Simulation summary

DFT (PBE) run on Ge1 Si10 Sn1 (Cm), -2.4% isotropic strain within the (010) plane finished: maximum first-shell Sn–neighbour separation r_max = 2.537 Å, strain perpendicular to the (010) plane = 1.345 %
rev-vdW-DF2 run on beta-SnSe finished: maximum first-shell Sn–neighbour separation r_max = 3.024 Å
DFT (r2SCAN) run on Ge1 Pd2 Sn1 (Pmn2_1) finished: maximum first-shell Sn–neighbour separation r_max = 3.136 Å
DFT (PBE) run on Ge4 Si3 Sn1 (Pmm2) finished: maximum first-shell Sn–neighbour separation r_max = 2.643 Å
DFT (PBE) run on Ba1 Cu2 Se4 Sn1 (Ama2) finished: maximum first-shell Sn–neighbour separation r_max = 2.614 Å
DFT (PBE) run on Ge1 O3 Sn1 (Amm2) finished: maximum first-shell Sn–neighbour separation r_max = 2.189 Å
DFT (PBEsol) run on O4 Sn1 Zr1 (Cmmm) finished: maximum first-shell Sn–neighbour separation r_max = 2.084 Å
DFT (PBEsol) run on Si4 Sn1 (Cm), +2.4% isotropic strain within the (001) plane finished: maximum first-shell Sn–neighbour separation r_max = 2.598 Å, strain perpendicular to the (001) plane = -1.046 %
DFT (PBEsol) run on Ge9 Sn1 (Imm2) finished: maximum first-shell Sn–neighbour separation r_max = 2.629 Å
DFT (PBEsol) run on Hf1 O4 Sn1 (Cmmm), +2.4% axial strain in the [001] direction finished: maximum first-shell Sn–neighbour separation r_max = 2.101 Å, mean ε_trans = -0.791 %
DFT (PBEsol) run on SnSi3C4 (Amm2) finished: maximum first-shell Sn–neighbour separation r_max = 2.108 Å
DFT (PBEsol) run on Ge1 O8 Si1 Sn2 (Pmmm), +0.5% isotropic strain within the (001) plane finished: maximum first-shell Sn–neighbour separation r_max = 2.065 Å, strain perpendicular to the (001) plane = -0.184 %
DFT (r2SCAN) run on Ag7 Au2 Sn3 (Amm2) finished: maximum first-shell Sn–neighbour separation r_max = 3.101 Å
DFT (PBE) run on Pt3 Sn2 Zn3 (Pm), -0.8% axial strain in the [010] direction finished: maximum first-shell Sn–neighbour separation r_max = 3.043 Å, mean ε_trans = 0.361 %
DFT (PBE) run on Ni3 Sb2 Sn2 (C2/m), +2% isotropic strain within the (001) plane finished: maximum first-shell Sn–neighbour separation r_max = 3.004 Å, strain perpendicular to the (001) plane = -1.802 %
DFT (PBEsol) run on C1 Ge3 Si2 Sn2 (Amm2) finished: maximum first-shell Sn–neighbour separation r_max = 2.529 Å